compound	case	theory	remark	average adsorption energy per adsorbate at a coverage of 12.9 nm⁻² (negative if bound) [eV]
an adlayer of AlCl on Rh(100)	1.16 nm² cell	optB88-vdW//rev-vdW-DF2	not checked against measurements; the surface itself rearranges	-2.95